crystal; space group; theory; magnetic moment per atom [μB per atom]
ZrTi3Co2; Cmcm; r²SCAN; 0.01
La2Rh3Ge5; Ibam; r²SCAN; 0.00